Calculated properties

Task: estimate the HSE06 on r²SCAN+rVV10 geometries result for the non-polar Pbcn phase of HfO$_{2}$ with 12.5% of the cations replaced by Ti (clamped to the polar phase's (001) plane at -2% biaxial strain, in its own lowest orientation, one quasi-random Hf28Ti4O64 cell) (remark: not checked against measurements).
Answer: theoretical band gap (counting any defect levels) 5.08 eV

Q: What does HSE06 on r²SCAN+rVV10 geometries give for Al/Ta co-substituted Pca2₁ ZrO$_{2}$ (Al on 6.25% of cation sites, Ta on 6.25% of cation sites) (clamped to the polar phase's (001) plane at -2% biaxial strain, in its own lowest orientation, one quasi-random Zr28Al2Ta2O64 cell) (remark: not checked against measurements)?
A: The theoretical band gap (counting any defect levels) is 5.28 eV.

Task: estimate the HSE06 on r²SCAN+rVV10 geometries result for lanthanum- and gadolinium-doped Pca2_1 Hf$_{0.5}$Zr$_{0.5}$O$_{2}$ with the two dopants on 6.25% and 6.25% of the cation sites respectively and 3.12% of the O sites vacant for charge compensation (stress-free, one quasi-random Hf14Zr14La2Gd2O62 cell, lowest unconstrained path found for polarization reversal in 32 formula units) (remark: 4f levels left out).
Answer: theoretical band gap (at the transition state) 5.19 eV

Q: What does PBEsol give for La-V co-doped m-HfO$_{2}$ (P21/c), 6.25 cat% La and 6.25 cat% V (stress-free, one quasi-random Hf28La2V2O64 cell) (remark: not checked against measurements)?
A: The theoretical band gap (counting any defect levels) is 1.89 eV.